Simulation summary

electron-attachment-induced cleavage of vapor-phase RuO2I2 into neutral RuOI2 and the atomic oxygen anion | r2SCAN-D4//ωB97X-D3(BJ) (remark: not checked against measurements; a ground state's spin is unsure) | thermochemical threshold energy at 0 K 3.05 eV
monolayer of MoS2, then modified (S replaced by O: 2.9 per nm²), recoil ejection of MoO from the surface, kick along the outward normal to the group MoO as a whole with ligands that it shared with its neighbours, which has 4 Mo-S, 1 Mo-O and 2 O-Mo bonds to the surface and whose Mo lies 1.66 Å below the highest atom, 1.40 nm² cell at 0 K, one trajectory after a recoil of 19.29 eV | r2SCAN molecular dynamics | gain in potential energy (at 95.3 fs) 12.81 eV | gain in potential energy (at 118.99 fs) 13.37 eV | gain in potential energy (at 144.76 fs) 12.83 eV | gain in potential energy (at 183.36 fs) 12.77 eV | gain in potential energy (at 220.67 fs) 13.24 eV
2H-Se2W, O_{i} defect | DD-RSH-CAM (remark: a further charge may be stable; a lower state may be missing; this method missed its lab check) | only stable charge 0.00 e
outward diffusion of H at the Si-terminated C54-TiSi2(111) surface, axes a < b < c, 1.5 H atoms/nm², from its most stable site 2.15 to 4.3 Å deep to that up to 2.15 Å deep, no tunneling | BEEF-vdW + harmonic transition-state theory on rescaled rev-vdW-DF2 geometries and vibrations (remark: not checked against measurements; the clean surface is partly reconstructed) | log10 of the rate constant in s⁻¹ (200 °C) 9.4 | log10 of the rate constant in s⁻¹ (300 °C) 10.1 | log10 of the rate constant in s⁻¹ (400 °C) 10.6
a-InGaZnO4 (low density, 5.24 g/cc), O atom (bonded to 2 In and 1 Zn; 3.14 Å from the defect) at interstitial H (charge -1; as H on metal; nearest metals Zn at 1.6 Å, Zn at 1.7 Å, Ga at 2.7 Å, Zn at 3.1 Å and In at 3.1 Å) | LAK on r2SCAN geometries (remark: such values missed their lab check; a learned potential made the glass; usually not the lowest form at this charge) | quadrupole coupling C_Q of ¹⁷O 3.99 MHz
Hf0.5Zr0.5O2 in the tetragonal P42/nmc structure with Cd replacing 9.38% of the cations, charge-balanced by vacancies on 4.69% of the O sites, zero pressure, one Zr15Hf14Cd3O61 SQS | LDA (remark: the same calculation in r2SCAN+rVV10 missed its lab check; the tetragonal cell is distorted, and is tetragonal only on average; the cell is held, and may deform if free) | mean static permittivity (at fixed strain) 32.9 | lowest principal static permittivity (at fixed strain) 24.3 | middle principal static permittivity (at fixed strain) 31.3 | highest principal static permittivity (at fixed strain) 43.1
wurtzite AlN with 20.8% Sc on the cation sublattice, cell relaxed to zero stress, single Al38Sc10N48 SQS, all units switched together via the layered hexagonal phase | LDA (remark: not checked against measurements) | switching barrier 100.5 meV per formula unit | energy of the reversed state relative to the start, with the dopants left in place 2.0 meV per formula unit
wurtzite Al0.67Sc0.33N with 16.7% Y on the cation sublattice, (0001)-oriented film at -3% biaxial strain, single Al24Sc16Y8N48 special quasirandom structure | LDA (remark: not checked against measurements) | static permittivity perpendicular to c (at fixed strain) 10.92 | static permittivity along c (at fixed strain) 14.18
amorphous MgSiO3, reaction Si-O + HF → Si-F + H-O of one molecule with one Si-O bond, at one 1.61 Å bond picked as typical, with the attacked Si bonded to 4 O, and the leaving O to 2 Si and 1 Mg at angles of 126° and 130° to the bond, at the transition state | r2SCAN+rVV10 (remark: a learned potential made the glass; other bonds change too; the attacked bond doesn't fully break; a higher saddle may lie on the way) | imaginary wavenumber with the rest of the glass held still 37 cm-1 | distance from the attacked Si to the leaving O 1.64 Å | distance from the attacked Si to the molecule's F 2.28 Å | distance from the molecule's F to the transferred H 1.99 Å | distance from the leaving O to the transferred H 0.98 Å
Si0.5Ge0.5(100)-(2×1), with one F on each dimer atom, etch step F(g) → F (on the site's own Si), with the surface's Ge-Si (the named bond) parted (the first reaction of F• near the Si-Ge dimer bond of (*Ge)2(*GeF)SiF), at a site where one Si atom starts bonded to F at 1.59, Ge at 2.38, Ge at 2.39, Ge at 2.46 Å, 1.22 nm² cell | HSE06-D3(BJ)//r2SCAN+rVV10 (remark: this method missed its lab check on barriers; a barrierless path may exist; a lower path may exist; another bond may react more easily; its electronic state is in doubt; one random arrangement of the alloy; semilocal DFT tends to lower or remove radicals' barriers; the etchant has already bound at the start; the saddle covers only part of the step; the saddle may be that of another motion) | reverse barrier 2.10 eV
Si(111):F with one F per top Si, etch step (*Si)3Si• + HF(g) → (*Si)3SiF + H(g) (the dangling bond taking F from HF), 1.15 nm² supercell | HSE06-D3(BJ)//r2SCAN+rVV10 (remark: not checked against measurements) | reaction energy (from the separated reactants to the separated products) 0.35 eV
gaseous BClBr2⁺, doublet, cation of: dibromochloroborane | ωB97X-D3(BJ) | harmonic wavenumber (mode 1 of 6 in ascending order) 168 cm-1 | harmonic wavenumber (mode 2 of 6 in ascending order) 176 cm-1 | harmonic wavenumber (mode 3 of 6 in ascending order) 353 cm-1 | harmonic wavenumber (mode 4 of 6 in ascending order) 373 cm-1 | harmonic wavenumber (mode 5 of 6 in ascending order) 622 cm-1 | harmonic wavenumber (mode 6 of 6 in ascending order) 1127 cm-1